Compound	Symmetry	Case	Functional	Remark	Result
InGaSe3	P2_1/m	two-dimensional (2D) nanosheet, 4-layer	HSE06+D3(BJ)	-	conduction band minimum below the vacuum level 4.77 eV
ZrRhAl2	P4/mmm	Sn_Al defect, 1/16 substitution	DFT (PBEsol)	-	energy of substitution 0.69 eV
Mg3Sn5O8	Pm	neutral v_Sn defect (site 4 of 5), 32-atom cell, chemical potentials of the pure elements	MACE-MPA-0+D3(BJ) (machine-learned potential)	-	formation energy 1.40 eV
(100) Rb2GeClBr3 surface	Immm	d_slab = 12.9 Å	DFT (PBEsol)	-	conduction band minimum below the vacuum level 3.19 eV
BaPtCu	P-6m2	-	optB88-vdW	-	average DOS within approximately ±0.4 eV of the Fermi level 0.443 states/eV per atom
Ba2ZnIn3Ga4	P-4m2	neutral In vacancy (4-fold site), 30-atom cell, from the pure elements	r2SCAN meta-GGA	-	formation energy 1.29 eV
TiAlN	I-4m2	neutral v_Ti defect, 30-atom cell, chemical potentials of the pure elements	PET-OMat-S (machine-learned potential)	-	formation energy 2.01 eV
W2SnS4Se2	-	neutral Sn-on-Se antisite (8-fold site) in a sheet, 27-atom cell	PBE0@PBE	doubtful	conduction band minimum below the vacuum level 4.40 eV
TiMnFePt	F-43m	-	DFT-LDA	doubtful: it includes the strain energy of another functional's geometry	formation energy from the elements -0.31 eV atom⁻¹
Mg2ZnO3	P4/nmm	(100) surface, 9.0 Å film	HSE06 hybrid DFT	-	computed Eg 2.52 eV
HfTaZr	P3m1	-	r2SCAN meta-GGA	doubtful	average DOS within approximately ±0.4 eV of the Fermi level 0.956 states/eV per atom
Co6PtNi2Al3	C2/m	-	DFT (PBEsol)	-	lattice parameter a 12.36 angstrom; lattice parameter b 5.051 angstrom; lattice constant c 4.400 angstrom
(100) TaNbIn surface	I4mm	d_slab = 3.5 Å	HSE06 hybrid DFT	-	average DOS within approximately ±0.2 eV of the Fermi level 0.862 states/eV per atom
Hg2Be3Se3Te2	Cm	-	DFT (PBEsol)	-	formation energy from the elements -0.36 eV atom⁻¹
Ti6ZnBi	P-6m2	neutral v_Ti defect (site 2 of 2), 24-atom cell, chemical potentials of the pure elements	DFT (PBEsol)	-	formation energy 1.51 eV
(11-20) calcium nitride bromide surface	R-3m	d_slab = 3.7 Å	rSCAN	doubtful: it includes the strain energy of another functional's geometry	E_surf 0.66 J/m²